Computed values

## GeH4 adsorbed on α-cristobalite SiO2(101) with 2.4 OSiMe3 and 2.4 OH per nm², coverage 0.61 per nm², intact
r2SCAN+rVV10 results
remark: not checked against measurements; one of several forms of this termination
adsorption energy E_ads (negative = exothermic): -0.28 eV